Q: What does DFT (PBEsol) give for LiGaSSe (space group I212121)?
A: The bulk modulus is 42 GPa.

Task: estimate the DFT (PBEsol) result for InGa6P7 (space group R3m).
Answer: bulk modulus 81 GPa

Task: estimate the MACE-MPA-0 (machine-learned potential) result for Na3TaSe4 (space group I-42m).
Answer: bulk modulus 22 GPa

Q: What does DFT (PBEsol) give for MgAl2Se4 (space group I-42m)?
A: The bulk modulus is 39 GPa.

Q: What does DFT (PBEsol) give for LaYPtRh (space group Amm2)?
A: The bulk modulus is 99 GPa.

Q: What does DFT (LDA) give for HfMnGa (space group I4mm)?
A: The bulk modulus is 173 GPa.

Task: estimate the MACE-MPA-0 (machine-learned potential) result for VRuGa (space group I4mm).
Answer: bulk modulus 200 GPa

Task: estimate the SevenNet-l3i5 (machine-learned potential) result for MnZnP2O7 (space group C2).
Answer: bulk modulus 114 GPa

Q: What does DFT (PBEsol) give for Sn4S5 (space group I4/m)?
A: The bulk modulus is 53 GPa.

Q: What does PET-OMAD-S (machine-learned potential) give for Cs2MgI2Br2 (space group I4/mmm)?
A: The bulk modulus is 14 GPa.

Task: estimate the PET-OMat-S (machine-learned potential) result for ordered Mg1.5Zn0.5IrSi (space group P3m1).
Answer: bulk modulus 114 GPa

Q: What does DFT (PBEsol) give for K2CuI (space group Cmcm)?
A: The bulk modulus is 10 GPa.

Q: What does DFT (PBEsol) give for Fe (space group Fm-3m) (at 2.5 GPa) (remark: doubtful)?
A: The bulk modulus is 332 GPa.
When Fe (Im-3m) at ambient pressure is measured, the bulk modulus is 165 GPa.

Q: What does PET-MAD-S 1.6 (machine-learned potential) give for Rb2AgInI4 (space group P2/m)?
A: The bulk modulus is 14 GPa.

Task: estimate the DFT (PBEsol) result for Sc6Ga2O (space group Fm-3m).
Answer: bulk modulus 87 GPa

Task: estimate the DFT (PBEsol) result for CaCuMgSi2 (space group I-4m2).
Answer: bulk modulus 75 GPa

Task: estimate the DFT (PBEsol) result for LiScIrAs (space group F-43m).
Answer: bulk modulus 132 GPa

Task: estimate the MACE-MPA-0 (machine-learned potential) result for RbCu3TeSe (space group P3m1).
Answer: bulk modulus 18 GPa

Q: What does DFT (PBEsol) give for Mg2LaZn3 (space group P6/mmm)?
A: The bulk modulus is 58 GPa.

Q: What does SevenNet-0 (machine-learned potential) give for GaPOS3 (space group P1)?
A: The bulk modulus is 22 GPa.

Q: What does DFT (r2SCAN) give for ordered HgGeP1.5Sb0.5 (space group C2)?
A: The bulk modulus is 65 GPa.

Task: estimate the PET-OMat-S (machine-learned potential) result for Sc2InYN4 (space group R3m).
Answer: bulk modulus 173 GPa

Q: What does DFT (PBEsol) give for ZrAl2B6 (space group R-3m)?
A: The bulk modulus is 202 GPa.

Task: estimate the optPBE-vdW result for SiTeS (space group Ima2).
Answer: bulk modulus 12 GPa